Calculated properties

Q: What does DFT-PBEsol give for cubic perovskite TiPbO3 (external pressure of 4 GPa) (remark: doubtful)?
A: The electron effective mass is 0.63 electron masses.

Task: estimate the DFT-PBEsol result for beta-Li2SO4 in P21/c (-2.25% uniaxial strain along [010]).
Answer: electron effective mass 0.64 electron masses